First-principles data

[HSE06] Ba2Ag4Sn3Bi [P-4m2], neutral Bi-on-Ag antisite (site 2 of 3), 30-atom cell: D(E) averaged from about 0.4 eV below to about 0.4 eV above EF = 0.353 states/eV per atom
[r2SCAN+D3(BJ)] ScRhIn₅ [P4/mmm]: D(E) averaged from about 0.4 eV below to about 0.4 eV above EF = 0.319 states/eV per atom
[r2SCAN+SOC] (0 1 0)-oriented TaAs₂ surface [C2/m], 10.1 Å film: electron work function = 4.65 eV
[LDA] SrMgRh₄ [F4̄3m], copper substitutional on rhodium (Cu_{Rh}), 25% Cu: D(E) averaged from about 0.4 eV below to about 0.4 eV above EF = 0.927 states/eV per atom